Relaxed structures from a DFT study of AlH2(dmap) adsorbed on Al/Cu-terminated η2-CuAl(001) (axes b < c < a)

They can include metastable forms and reference structures, such as a clean host or a free molecule. Learned potentials proposed many of the starting structures, and made any amorphous part.

A slab (Al61C5Cu55H14NO), relaxed in rev-vdW-DF2 with the first 80 atoms held:
137
Lattice="11.861 0 0 -5.7262 10.3872 0 0 0 30" pbc="T T F"
Al 3.222 1.439 6
Cu 5.719 1.651 6.026
Al -0.295 3.516 6
Cu 2.202 3.728 6.026
Al 8.048 5.594 6
Cu -1.315 5.806 6.026
Al 4.531 7.671 6
Cu 7.028 7.883 6.026
Al 1.013 9.749 6
Cu 3.511 9.961 6.026
Al 8.217 1.863 6.053
Al 4.699 3.94 6.053
Al 1.182 6.018 6.053
Al -2.335 8.095 6.053
Al 6.008 10.173 6.053
Cu 1.074 1.818 7.314
Cu 9.417 3.895 7.314
Cu 5.9 5.973 7.314
Cu 2.382 8.05 7.314
Cu -1.135 10.128 7.314
Cu 10.333 1.429 7.399
Cu 6.815 3.507 7.399
Cu 3.298 5.584 7.399
Cu -0.219 7.662 7.399
Cu -3.737 9.739 7.399
Al 5.745 1.694 8.638
Al 2.228 3.772 8.638
Al -1.29 5.849 8.638
Al 7.054 7.926 8.638
Al 3.536 10.004 8.638
Al 2.954 0.985 8.86
Al -0.563 3.063 8.86
Al 7.78 5.14 8.86
Al 4.263 7.217 8.86
Al 0.745 9.295 8.86
Al 0.163 0.276 9.083
Al 8.507 2.353 9.083
Al 4.989 4.431 9.083
Al 1.472 6.508 9.083
Al -2.046 8.586 9.083
Cu 7.436 0.541 10.321
Cu 3.919 2.618 10.321
Cu 0.401 4.696 10.321
Cu -3.116 6.773 10.321
Cu 5.227 8.851 10.321
Cu 4.834 0.152 10.406
Cu 1.317 2.229 10.406
Cu -2.201 4.307 10.406
Cu 6.143 6.384 10.406
Cu 2.625 8.462 10.406
Al 9.552 0.107 11.668
Cu 0.189 0.319 11.694
Al 2.686 0.531 11.72
Al 6.035 2.185 11.668
Cu 8.532 2.397 11.694
Al -0.832 2.608 11.72
Al 2.517 4.262 11.668
Cu 5.015 4.474 11.694
Al 7.512 4.686 11.72
Al -1 6.34 11.668
Cu 1.497 6.551 11.694
Al 3.995 6.763 11.72
Al -4.518 8.417 11.668
Cu -2.02 8.629 11.694
Al 0.477 8.841 11.72
Cu 7.404 0.486 12.982
Cu 3.886 2.564 12.982
Cu 0.369 4.641 12.982
Cu -3.148 6.718 12.982
Cu 5.195 8.796 12.982
Cu 4.802 0.097 13.067
Cu 1.284 2.175 13.067
Cu -2.233 4.252 13.067
Cu 6.111 6.33 13.067
Cu 2.593 8.407 13.067
Al 0.214 0.362 14.305
Al 8.557 2.44 14.305
Al 5.04 4.517 14.305
Al 1.523 6.595 14.305
Al -1.995 8.672 14.305
Al 5.784 1.761 14.546
Al 2.277 3.838 14.518
Al -1.268 5.909 14.547
Al 7.097 7.98 14.548
Al 3.572 10.078 14.52
Al 2.984 1.037 14.75
Al -0.514 3.084 14.737
Al 4.259 7.268 14.734
Al 0.775 9.345 14.746
Al 7.801 5.19 14.759
Cu -0.323 7.536 16.048
Cu 10.243 1.292 16.065
Cu 6.745 3.381 16.08
Cu 0.661 5.109 16.134
Cu 3.22 5.435 16.065
Cu 5.468 9.28 16.136
Cu -3.792 9.591 16.056
Cu 7.692 0.989 16.192
Cu 4.189 3.057 16.198
Cu -2.868 7.214 16.208
Al 0.593 0.962 17.104
Al 5.433 5.174 17.142
Al 1.857 7.203 17.117
Al 8.947 3.093 17.151
Cu 4.303 7.367 17.237
Cu 0.834 9.439 17.243
Cu 3.046 1.123 17.255
Al 5.495 1.263 17.302
Cu -0.452 3.177 17.251
Al 1.998 3.377 17.302
Cu 7.895 5.317 17.288
Al 3.298 9.604 17.286
Al -1.413 5.42 17.407
Al 6.73 7.607 17.4
Al -1.651 9.23 17.37
H -1.272 6.188 18.944
Al -2.829 7.091 18.858
H -1.897 8.526 19.001
O 7.393 8.003 19.112
H 5.189 9.342 19.956
H 6.05 7.069 20.385
C 6.754 7.925 20.392
H 7.304 5.21 20.482
H 8.947 4.552 20.617
H -5.191 10.072 20.638
C 5.994 9.205 20.693
N -3.038 6.647 20.883
C 8.247 5.286 21.039
H -1.073 5.95 21.223
C -3.974 7.689 21.39
H -1.292 7.706 21.441
H -3.397 8.622 21.487
C -1.749 6.722 21.61
H 5.541 9.162 21.696
H 8.076 5.071 22.108
H 7.502 7.407 22.386
H -1.91 6.567 22.69

A slab (Al61C5Cu55H14NO), relaxed in rev-vdW-DF2 with the first 80 atoms held:
137
Lattice="11.861 0 0 -5.7262 10.3872 0 0 0 30" pbc="T T F"
Al 3.222 1.439 6
Cu 5.719 1.651 6.026
Al -0.295 3.516 6
Cu 2.202 3.728 6.026
Al 8.048 5.594 6
Cu -1.315 5.806 6.026
Al 4.531 7.671 6
Cu 7.028 7.883 6.026
Al 1.013 9.749 6
Cu 3.511 9.961 6.026
Al 8.217 1.863 6.053
Al 4.699 3.94 6.053
Al 1.182 6.018 6.053
Al -2.335 8.095 6.053
Al 6.008 10.173 6.053
Cu 1.074 1.818 7.314
Cu 9.417 3.895 7.314
Cu 5.9 5.973 7.314
Cu 2.382 8.05 7.314
Cu -1.135 10.128 7.314
Cu 10.333 1.429 7.399
Cu 6.815 3.507 7.399
Cu 3.298 5.584 7.399
Cu -0.219 7.662 7.399
Cu -3.737 9.739 7.399
Al 5.745 1.694 8.638
Al 2.228 3.772 8.638
Al -1.29 5.849 8.638
Al 7.054 7.926 8.638
Al 3.536 10.004 8.638
Al 2.954 0.985 8.86
Al -0.563 3.063 8.86
Al 7.78 5.14 8.86
Al 4.263 7.217 8.86
Al 0.745 9.295 8.86
Al 0.163 0.276 9.083
Al 8.507 2.353 9.083
Al 4.989 4.431 9.083
Al 1.472 6.508 9.083
Al -2.046 8.586 9.083
Cu 7.436 0.541 10.321
Cu 3.919 2.618 10.321
Cu 0.401 4.696 10.321
Cu -3.116 6.773 10.321
Cu 5.227 8.851 10.321
Cu 4.834 0.152 10.406
Cu 1.317 2.229 10.406
Cu -2.201 4.307 10.406
Cu 6.143 6.384 10.406
Cu 2.625 8.462 10.406
Al 9.552 0.107 11.668
Cu 0.189 0.319 11.694
Al 2.686 0.531 11.72
Al 6.035 2.185 11.668
Cu 8.532 2.397 11.694
Al -0.832 2.608 11.72
Al 2.517 4.262 11.668
Cu 5.015 4.474 11.694
Al 7.512 4.686 11.72
Al -1 6.34 11.668
Cu 1.497 6.551 11.694
Al 3.995 6.763 11.72
Al -4.518 8.417 11.668
Cu -2.02 8.629 11.694
Al 0.477 8.841 11.72
Cu 7.404 0.486 12.982
Cu 3.886 2.564 12.982
Cu 0.369 4.641 12.982
Cu -3.148 6.718 12.982
Cu 5.195 8.796 12.982
Cu 4.802 0.097 13.067
Cu 1.284 2.175 13.067
Cu -2.233 4.252 13.067
Cu 6.111 6.33 13.067
Cu 2.593 8.407 13.067
Al 0.214 0.362 14.305
Al 8.557 2.44 14.305
Al 5.04 4.517 14.305
Al 1.523 6.595 14.305
Al -1.995 8.672 14.305
Al 5.779 1.769 14.521
Al 2.27 3.83 14.528
Al 7.092 7.996 14.518
Al 3.574 10.058 14.534
Al -1.256 5.912 14.551
Al 2.986 1.028 14.735
Al -0.523 3.088 14.74
Al 7.78 5.19 14.745
Al 4.296 7.266 14.741
Al 0.762 9.339 14.764
Cu 3.222 5.446 16.047
Cu 10.236 1.288 16.072
Cu 6.742 3.352 16.077
Cu 0.637 5.122 16.112
Cu -2.856 7.186 16.131
Cu -0.317 7.52 16.147
Cu -3.82 9.6 16.054
Cu 7.684 0.95 16.162
Cu 4.181 3.063 16.179
Cu 5.484 9.29 16.174
Al 0.585 1.004 17.09
Al 8.938 3.077 17.142
Al 5.419 5.142 17.11
Cu 3.022 1.173 17.227
Cu -0.472 3.217 17.241
Cu 4.387 7.362 17.247
Al 5.484 1.243 17.27
Al 1.987 3.419 17.31
Cu 7.881 5.29 17.252
Al 1.943 7.111 17.316
Al 6.851 7.537 17.295
Al -1.751 9.294 17.328
Cu 0.83 9.414 17.281
Al 3.279 9.557 17.292
Al -1.499 5.475 17.439
Al -0.157 7.575 18.831
H 1.379 6.661 18.895
H -0.983 6.078 19.023
O -1.729 8.594 19.084
H -3.785 10.169 19.899
C -1.868 9.286 20.332
H -1.349 10.263 20.252
H 0.848 9.936 20.477
H 2.117 8.701 20.593
H -3.879 8.569 20.688
C -3.33 9.523 20.664
N 0.154 7.96 20.86
C 1.164 9.037 21.023
H 1.591 6.449 21.189
H -0.101 5.931 21.414
C -1.18 8.394 21.363
H -1.791 7.487 21.498
C 0.612 6.75 21.582
H -3.429 10.021 21.64
H 1.297 9.27 22.094
H -1.075 8.9 22.34
H 0.694 6.957 22.663

A slab (Al61C5Cu55H14NO), relaxed in rev-vdW-DF2 with the first 80 atoms held:
137
Lattice="11.861 0 0 -5.7262 10.3872 0 0 0 30" pbc="T T F"
Al 3.222 1.439 6
Cu 5.719 1.651 6.026
Al -0.295 3.516 6
Cu 2.202 3.728 6.026
Al 8.048 5.594 6
Cu -1.315 5.806 6.026
Al 4.531 7.671 6
Cu 7.028 7.883 6.026
Al 1.013 9.749 6
Cu 3.511 9.961 6.026
Al 8.217 1.863 6.053
Al 4.699 3.94 6.053
Al 1.182 6.018 6.053
Al -2.335 8.095 6.053
Al 6.008 10.173 6.053
Cu 1.074 1.818 7.314
Cu 9.417 3.895 7.314
Cu 5.9 5.973 7.314
Cu 2.382 8.05 7.314
Cu -1.135 10.128 7.314
Cu 10.333 1.429 7.399
Cu 6.815 3.507 7.399
Cu 3.298 5.584 7.399
Cu -0.219 7.662 7.399
Cu -3.737 9.739 7.399
Al 5.745 1.694 8.638
Al 2.228 3.772 8.638
Al -1.29 5.849 8.638
Al 7.054 7.926 8.638
Al 3.536 10.004 8.638
Al 2.954 0.985 8.86
Al -0.563 3.063 8.86
Al 7.78 5.14 8.86
Al 4.263 7.217 8.86
Al 0.745 9.295 8.86
Al 0.163 0.276 9.083
Al 8.507 2.353 9.083
Al 4.989 4.431 9.083
Al 1.472 6.508 9.083
Al -2.046 8.586 9.083
Cu 7.436 0.541 10.321
Cu 3.919 2.618 10.321
Cu 0.401 4.696 10.321
Cu -3.116 6.773 10.321
Cu 5.227 8.851 10.321
Cu 4.834 0.152 10.406
Cu 1.317 2.229 10.406
Cu -2.201 4.307 10.406
Cu 6.143 6.384 10.406
Cu 2.625 8.462 10.406
Al 9.552 0.107 11.668
Cu 0.189 0.319 11.694
Al 2.686 0.531 11.72
Al 6.035 2.185 11.668
Cu 8.532 2.397 11.694
Al -0.832 2.608 11.72
Al 2.517 4.262 11.668
Cu 5.015 4.474 11.694
Al 7.512 4.686 11.72
Al -1 6.34 11.668
Cu 1.497 6.551 11.694
Al 3.995 6.763 11.72
Al -4.518 8.417 11.668
Cu -2.02 8.629 11.694
Al 0.477 8.841 11.72
Cu 7.404 0.486 12.982
Cu 3.886 2.564 12.982
Cu 0.369 4.641 12.982
Cu -3.148 6.718 12.982
Cu 5.195 8.796 12.982
Cu 4.802 0.097 13.067
Cu 1.284 2.175 13.067
Cu -2.233 4.252 13.067
Cu 6.111 6.33 13.067
Cu 2.593 8.407 13.067
Al 0.214 0.362 14.305
Al 8.557 2.44 14.305
Al 5.04 4.517 14.305
Al 1.523 6.595 14.305
Al -1.995 8.672 14.305
Al 5.789 1.768 14.529
Al 2.275 3.84 14.519
Al -1.256 5.91 14.546
Al 7.094 7.984 14.544
Al 3.57 10.078 14.521
Al 2.985 1.032 14.75
Al -0.516 3.085 14.733
Al 4.26 7.269 14.734
Al 0.768 9.342 14.746
Al 7.806 5.182 14.76
Cu 10.245 1.288 16.065
Cu 6.737 3.375 16.067
Cu 0.659 5.115 16.143
Cu 3.219 5.438 16.065
Cu -0.339 7.543 16.077
Cu 5.47 9.278 16.138
Cu -3.783 9.581 16.064
Cu 7.697 0.987 16.188
Cu 4.181 3.059 16.184
Cu -2.861 7.196 16.169
Al 0.59 0.951 17.116
Al 1.862 7.209 17.112
Cu 3.038 1.131 17.247
Al 8.941 3.088 17.154
Cu -0.454 3.172 17.238
Al 5.422 5.164 17.157
Cu 4.311 7.366 17.24
Cu 0.832 9.441 17.236
Al 5.48 1.248 17.254
Al 1.993 3.375 17.297
Cu 7.867 5.288 17.291
Al 3.304 9.607 17.297
Al -1.427 5.411 17.415
Al 6.746 7.594 17.4
Al -1.672 9.232 17.446
Al -3.027 6.912 18.864
H 7.335 7.993 18.938
H -1.384 6.069 18.984
O -2.073 8.49 19.142
H 4.614 0.456 20.196
C -2.198 8.998 20.482
H -3.168 9.529 20.559
H -0.093 9.464 20.679
C -1.069 9.949 20.833
H 6.619 6.353 20.925
N -3.162 6.739 20.915
H 8.366 4.655 20.975
H -1.778 5.135 20.976
H 7.049 8.062 21.149
H -1.181 7.312 21.331
C -2.772 5.381 21.37
C 7.33 7.036 21.409
C -2.183 7.765 21.39
H -1.154 10.267 21.884
H -2.393 8.032 22.441
H -2.764 5.338 22.472
H 7.294 6.902 22.503

A slab (Al61C5Cu55H14NO), relaxed in rev-vdW-DF2 with the first 80 atoms held:
137
Lattice="11.861 0 0 -5.7262 10.3872 0 0 0 30" pbc="T T F"
Al 3.222 1.439 6
Cu 5.719 1.651 6.026
Al -0.295 3.516 6
Cu 2.202 3.728 6.026
Al 8.048 5.594 6
Cu -1.315 5.806 6.026
Al 4.531 7.671 6
Cu 7.028 7.883 6.026
Al 1.013 9.749 6
Cu 3.511 9.961 6.026
Al 8.217 1.863 6.053
Al 4.699 3.94 6.053
Al 1.182 6.018 6.053
Al -2.335 8.095 6.053
Al 6.008 10.173 6.053
Cu 1.074 1.818 7.314
Cu 9.417 3.895 7.314
Cu 5.9 5.973 7.314
Cu 2.382 8.05 7.314
Cu -1.135 10.128 7.314
Cu 10.333 1.429 7.399
Cu 6.815 3.507 7.399
Cu 3.298 5.584 7.399
Cu -0.219 7.662 7.399
Cu -3.737 9.739 7.399
Al 5.745 1.694 8.638
Al 2.228 3.772 8.638
Al -1.29 5.849 8.638
Al 7.054 7.926 8.638
Al 3.536 10.004 8.638
Al 2.954 0.985 8.86
Al -0.563 3.063 8.86
Al 7.78 5.14 8.86
Al 4.263 7.217 8.86
Al 0.745 9.295 8.86
Al 0.163 0.276 9.083
Al 8.507 2.353 9.083
Al 4.989 4.431 9.083
Al 1.472 6.508 9.083
Al -2.046 8.586 9.083
Cu 7.436 0.541 10.321
Cu 3.919 2.618 10.321
Cu 0.401 4.696 10.321
Cu -3.116 6.773 10.321
Cu 5.227 8.851 10.321
Cu 4.834 0.152 10.406
Cu 1.317 2.229 10.406
Cu -2.201 4.307 10.406
Cu 6.143 6.384 10.406
Cu 2.625 8.462 10.406
Al 9.552 0.107 11.668
Cu 0.189 0.319 11.694
Al 2.686 0.531 11.72
Al 6.035 2.185 11.668
Cu 8.532 2.397 11.694
Al -0.832 2.608 11.72
Al 2.517 4.262 11.668
Cu 5.015 4.474 11.694
Al 7.512 4.686 11.72
Al -1 6.34 11.668
Cu 1.497 6.551 11.694
Al 3.995 6.763 11.72
Al -4.518 8.417 11.668
Cu -2.02 8.629 11.694
Al 0.477 8.841 11.72
Cu 7.404 0.486 12.982
Cu 3.886 2.564 12.982
Cu 0.369 4.641 12.982
Cu -3.148 6.718 12.982
Cu 5.195 8.796 12.982
Cu 4.802 0.097 13.067
Cu 1.284 2.175 13.067
Cu -2.233 4.252 13.067
Cu 6.111 6.33 13.067
Cu 2.593 8.407 13.067
Al 0.214 0.362 14.305
Al 8.557 2.44 14.305
Al 5.04 4.517 14.305
Al 1.523 6.595 14.305
Al -1.995 8.672 14.305
Al 5.792 1.762 14.519
Al 2.261 3.833 14.546
Al -1.25 5.907 14.544
Al 7.088 8 14.521
Al 3.581 10.078 14.529
Al 3.002 1.007 14.733
Al 7.777 5.192 14.734
Al 4.285 7.264 14.746
Al 0.777 9.342 14.75
Al -0.538 3.104 14.759
Cu 10.255 1.297 16.067
Cu 4.176 3.037 16.143
Cu 6.736 3.361 16.065
Cu 3.178 5.465 16.078
Cu -2.874 7.2 16.138
Cu -0.265 7.503 16.064
Cu -3.825 9.598 16.065
Cu 7.699 0.981 16.184
Cu 0.657 5.118 16.169
Cu 5.488 9.296 16.188
Al 5.379 5.132 17.112
Al -1.619 9.26 17.116
Al 0.597 1.01 17.154
Cu 3.064 1.094 17.238
Al 8.94 3.086 17.157
Cu 7.829 5.288 17.24
Cu 4.349 7.363 17.237
Cu 0.829 9.44 17.247
Al 5.511 1.297 17.296
Cu -0.477 3.21 17.29
Al 6.821 7.529 17.297
Al 3.271 9.557 17.254
Al 2.091 3.333 17.415
Al -1.598 5.516 17.399
Al 1.845 7.153 17.448
Al 0.491 4.832 18.864
H -1.009 5.914 18.936
H 2.132 3.991 18.985
O 1.443 6.411 19.145
H 2.364 8.781 20.195
C 1.294 6.926 20.479
H 0.317 7.446 20.54
H 3.391 7.416 20.703
C 2.408 7.892 20.839
H -1.728 4.25 20.911
N 0.348 4.66 20.914
H 0.04 2.572 20.973
H 1.751 3.073 20.987
H -1.319 5.964 21.138
H 2.318 5.256 21.348
C 0.751 3.307 21.373
C -1.028 4.941 21.4
C 1.311 5.698 21.395
H 2.303 8.217 21.886
H 1.088 5.969 22.442
H 0.751 3.264 22.476
H -1.069 4.805 22.494
